Calculated properties

We ran DFT-r2SCAN on Zr5RuSb3 (P63/mcm) and found that its DOS at the Fermi level (SOC included) is 0.94 per eV per atom.

We ran DFT-r2SCAN on cubic Y₄IrAl₁₂ (No. 229) and found that its DOS at the Fermi level (SOC included) is 0.26 per eV per atom and its SOC-corrected cohesive energy is 4.46 eV atom⁻¹.

When Rh5Pt4Zn (Pmmm) is calculated with DFT-r2SCAN, the DOS at the Fermi level (SOC included) is 1.39 per eV per atom and the SOC-corrected cohesive energy is 4.92 eV atom⁻¹.

When AuVTe4 (P21/c) is calculated with r²SCAN+rVV10, the DOS at the Fermi level (SOC included) is 0.36 per eV per atom.

When monoclinic Ca₂CoSn₂ (No. 12) is calculated with DFT-r2SCAN, the DOS at the Fermi level (SOC included) is 0.45 per eV per atom.

When monoclinic Fr₄Rb₃F₈ (No. 12) is calculated with DFT-r2SCAN, the DOS at the Fermi level (SOC included) is 0.52 per eV per atom.

When monoclinic Y₃Au₃Al₈ (No. 12) is calculated with DFT-r2SCAN, the DOS at the Fermi level (SOC included) is 0.44 per eV per atom.

When ScHfCu4 (P4/mmm) is calculated with DFT-r2SCAN, the DOS at the Fermi level (SOC included) is 0.31 per eV per atom and the SOC-corrected cohesive energy is 4.47 eV atom⁻¹.

When orthorhombic La₂PdSn₄ (No. 38) is calculated with DFT-r2SCAN, the DOS at the Fermi level (SOC included) is 0.39 per eV per atom.

When La2ScPt3Si4 (P-4m2) is calculated with DFT-r2SCAN, the DOS at the Fermi level (SOC included) is 0.40 per eV per atom and the SOC-corrected cohesive energy is 5.71 eV atom⁻¹.

We ran DFT-r2SCAN on orthorhombic Pt₂ZrGa (No. 63) and found that its DOS at the Fermi level (SOC included) is 0.27 per eV per atom.

When BiNi2Se2 (P63/mmc) is calculated with r²SCAN+rVV10, the DOS at the Fermi level (SOC included) is 0.43 per eV per atom.

We ran r²SCAN+rVV10 on monoclinic Ca₂RhSb₂ (No. 12) and found that its DOS at the Fermi level (SOC included) is 0.45 per eV per atom.

We ran DFT-r2SCAN on hexagonal Sc₄Pt₂In (No. 194) and found that its DOS at the Fermi level (SOC included) is 0.70 per eV per atom.

When tetragonal Hf₂RuCu (No. 123) is calculated with DFT-r2SCAN, the DOS at the Fermi level (SOC included) is 0.66 per eV per atom and the SOC-corrected cohesive energy is 5.98 eV atom⁻¹.

We ran DFT-r2SCAN on cubic HfTaMnFe (No. 216) and found that its DOS at the Fermi level (SOC included) is 0.13 per eV per atom and its SOC-corrected cohesive energy is 5.43 eV atom⁻¹.